Compound & Space group & Case & Theory & Result \\
\hline
TaAlSi & Fdd2 & - & DFT (r2SCAN) & near-Fermi-level density of states (DOS, window half-width ≈ 0.2 eV) 0.286 states/eV per atom; intraband plasma frequency ω$_{p}$ (isotropic average) 4.426 eV; ⟨ρλ⟩ (orientational average) 16.77 10⁻¹⁶ Ω m² \\
In$_{4}$N$_{3}$As & Pm & on the lattice of In4N3P & DFT (PBEsol) & lowest Γ-point phonon frequency excluding acoustic modes (imaginary reported as negative) 40.50 cm^-1 \\
La$_{4}$Sc$_{4}$SeS & C2/m & - & r2SCAN+rVV10 & V/N 28 Å^3/atom \\
Al$_{2}$GaP$_{3}$ & R3 & - & DFT (r2SCAN) & lowest Γ-point phonon frequency excluding acoustic modes (imaginary reported as negative) 99.47 cm^-1; ⟨ε$_{∞}$⟩ 7.992; orientationally averaged refractive index in the long-wavelength limit 2.827; extraordinary minus ordinary refractive index 0.053 \\
PbSn5S6 & C2/m & - & DFT (PBEsol) & G$_{H}$ 32.39 GPa; Young's modulus (Voigt–Reuss–Hill average) 82.28 GPa; Poisson's ratio from the Hill-averaged bulk and shear moduli 0.270; polycrystalline longitudinal sound velocity 4.235 km/s; transverse wave speed c$_{T}$ in a polycrystalline solid 2.377 km/s; Debye temperature (elastic) 273.1 K \\
Nb$_{5}$Ge & Cmmm & - & DFT-LDA & V/N 17 Å^3/atom \\
InAlO$_{3}$ & R3m & -2.4% biaxial strain in the (11-20) plane & DFT (r2SCAN) & calculated E$_{g}$^dir 3.281 eV \\
Hf2Si & I4/mcm & +1% uniaxial strain along [110] & DFT (PBEsol) & near-Fermi-level density of states (DOS, window half-width ≈ 0.2 eV) 0.405 states/eV per atom; strain energy E$_{s}$ 1.286 meV atom⁻¹; applied uniaxial stress (σ > 0 for tension) 2.295 GPa \\